Computed values

Within WC, K3 Na1 O6 Se1 Te1 (No. 143) is found to have an energy of mixing from K3NaTe2O6 and K3NaSe2O6 in the P-3 structure of 1.855 meV/atom.